DFT results

We ran optB88-vdW on rev-vdW-DF2 geometries on an ordered monolayer of the thiol C10H5F17S (R-SH → RS* + ½ H2, R = 1H,1H,2H,2H-perfluorodecyl) on bare Pd(111) surface (molecules packed at 3.81 per nm², 1 to a cell) (remark: this kind of calculation missed its lab check; r2SCAN+rVV10's magnetism here may be an artefact; such changes were mostly too negative; noisy by about 0.05 eV) and found that its change in work function on coating is 0.15 eV.

When a SiHI<sub>2</sub> adsorbate on Si-terminated CoSi<sub>2</sub>(111) bearing 5.4 Co atoms nm⁻² (surface cell area 1.12 nm²) is calculated with r2SCAN+rVV10//rev-vdW-DF2 (remark: the same calculation in rev-vdW-DF2 missed its lab check on clean surfaces; may include the slab's own magnetism), the formation energy (against HI(g), SiH4(g) and H2(g)) is -4.67 eV.

We ran ωB97M-V/SMD//B3LYP-D4 on the intermediate in the aqueous cleavage of the Si-N bond of Si(NH2)2(OH)-N(SiH3)2 (a cluster model of silicon nitride) by OH⁻ with N(CH3)4⁺ (3 further explicit waters, etchant at 1 mol/L, its parts already together, associative path; at this point: adduct) and found that its Si-N Wiberg bond order (bond to the leaving group) is 0.64, its intrinsic atomic orbital charge on the central Si is 1.73 e and its intrinsic atomic orbital charge on the leaving N is -1.32 e.

We ran r2SCAN+rVV10 on t-ZrO<sub>2</sub>:Gd (P42/nmc) with 12.5% Gd on the cation sublattice and 3.12% charge-compensating V_O on the O sublattice (Zr<sub>28</sub>Gd<sub>4</sub>O<sub>62</sub> SQS supercell, one configuration, matched to the polar phase's (001) plane at +2% biaxial strain, own lowest-energy orientation) (remark: the tetragonal cell is distorted, and is tetragonal only on average) and found that its density is 6.041 g/cm³ and its effective polar phonon frequency is 277 cm-1.

When an In atom (with a share of the trapped electrons; neighbours O at 2.22, 2.23, 2.27, 2.43 and 2.58 Å; nearest metal Ga at 2.88 Å; 1.66 Å from the defect) at an O vacancy (charge 0; the missing O was bonded to 1 In and 2 Ga; nearest metals In at 1.7 Å, Ga at 1.8 Å, Ga at 2.6 Å, Ga at 3.1 Å and In at 3.8 Å) in amorphous In-Ga-Zn-O (In:Ga:Zn = 3:2:1) is calculated with r2SCAN meta-GGA (remark: such values missed their lab check, which had only other elements; a learned potential made the glass), the quadrupole coupling C_Q of ¹¹⁵In is 96 MHz and the field-gradient asymmetry η is 0.60.

We ran rev-vdW-DF2//r2SCAN+rVV10 on the removal of one surface atom as AgO(g) on initially clean Ag(111) after adsorption of 27.8 O atoms per nm² (0.86 nm² surface cell) (remark: not checked against measurements; a rebuilt layer, which a real surface needn't reach; an upper bound; the slab may be too thin) and found that its removal energy (at the easiest site found, with any ligands taken from the surface) is 4.33 eV.

We ran rev-vdW-DF2 on an ordered monolayer of the phosphonic acid C11H26NO3P (R-PO(OH)2 → RPO3H* + ½ H2, R = 11-aminoundecyl) on bare Ta(110) surface (molecules packed at 3.72 per nm², 2 to a cell) (remark: not checked against measurements) and found that its reaction energy per molecule (from the uncoated surface and the gas, negative if favourable) is -4.00 eV, its reaction energy per area (from the uncoated surface and the gas, negative if favourable) is -14.9 eV/nm² and its work function of the uncoated surface is 5.02 eV.

We ran r2SCAN meta-GGA on Ir at the Σ13 (510)[001] STGB in bcc Mo (1 solute atom per 0.76 nm²) (remark: only its sign was checked against measurements) and found that its Rice-Wang change in the work of separation per solute atom (negative if embrittling) (solute left where the cleavage finds it) is -0.35 eV and its change in the work of separation per area (solute left where the cleavage finds it) is -0.07 J/m².